Within r2SCAN meta-GGA, Ti12In2GaSn (space group P-6m2) (remark: doubtful: it includes the strain energy of another functional's geometry) is found to have a Ti6InGa–Ti6InSn mixing energy (P-6m2 endmembers as reference) of -1.344 meV atom⁻¹.